Calculated properties

formula	case	functional	remark	net Rh GPC at 100 °C [atoms/nm²]	net Rh GPC at 200 °C [atoms/nm²]	net Rh GPC at 300 °C [atoms/nm²]	net Rh GPC at 400 °C [atoms/nm²]
thermal ALD of Rh on Rh(100) from Rh(CH2CHCH2)(CO)2, then N2H4	doses: 10 Pa for 2 s then 100 Pa for 10 s, with 5 s purges	a mean-field microkinetic model on RPBE//rev-vdW-DF2 (worse than guessing on published processes)	this model missed its lab check; the model has no sink for the precursor's carbon, so any that stays limits growth; saturation is unsure, as dense layers rebuild the surface; no growth of Rh, with solid C favoured; that may be false, as this functional puts deposition too far uphill	0.00	0.00	0.00	0.046